formula  case  theory  remark  thermochemical threshold Eth(0 K) [eV]
electron-attachment-induced fragmentation of vapor-phase BBrI2 into BI2⁻ and neutral Br  -  CCSD(T)//ωB97X-D3(BJ)  not checked against measurements  2.13
the gas-phase dissociative ionization e⁻ + PH(iPr) → P(iPr) + H⁺ + 2 e⁻  -  r2SCAN-D4//ωB97X-D3(BJ)  not checked against measurements  16.79
the gas-phase dissociative electron attachment e⁻ + Os(OH)3 → Os(OH)2 + OH⁻  -  r2SCAN-D4//ωB97X-D3(BJ)  not checked against measurements; includes a large, rough spin-orbit shift; a ground state's spin is unsure  1.98
polar dissociation of an isolated AsFBr molecule to AsBr⁺ and F⁻ by electron impact  -  CCSD(T)//ωB97X-D3(BJ)  not checked against measurements  9.68
the gas-phase dissociative electron attachment e⁻ + Ru(acac)2(CO)2 → Ru(acac)(CO)2⁻ + acac  acac: acetylacetonato  r2SCAN-D4//ωB97X-D3(BJ)  not checked against measurements  1.29
EI fragmentation TeH(SH) + e⁻ → [SH]⁺ + TeH + 2e⁻ (gas phase)  -  r2SCAN-D4//ωB97X-D3(BJ)  not checked against measurements  12.46
gas-phase ion-pair formation e⁻ + Ru(allyl)Br(CO)2 → RuBr(CO)2⁻ + allyl⁺ + e⁻  -  B2GP-PLYP-D3(BJ)//ωB97X-D3(BJ)  not checked against measurements  7.36
gas-phase ion-pair formation e⁻ + NiF(dmamp) → NiF⁻ + dmamp⁺ (rearranged) + e⁻  dmamp: 1-dimethylamino-2-methyl-2-propoxo  r2SCAN-D4//ωB97X-D3(BJ)  not checked against measurements; a ground state's spin is unsure  8.06